Calculated properties

At the r2SCAN+U level, NbCrSr2O6 in Fm-3m, cubic shows a bulk over shear modulus of 1.61, a longitudinal sound speed of 7.65 km/s, a transverse sound speed of 4.46 km/s, a mean sound speed of 4.95 km/s, a Debye temperature of 638 K and a minimum lattice thermal conductivity of 1.7 W/(m K). At the r2SCAN meta-GGA level, Sr4YMg5 in P4/mmm shows a bulk modulus of 24 GPa. At the r2SCAN meta-GGA level, MgLaGe2 in I4_1/amd, tetragonal shows a nearest neighbours (Ge–Ge) of 2.43 Å, a nearest neighbours (Mg–Ge) of 2.80 Å and a nearest neighbours (La–Ge) of 3.25 Å. According to r2SCAN meta-GGA, AlIr2LaB in Cmcm, orthorhombic has a mean interband ε2 from 800 to 2500 nm of 28.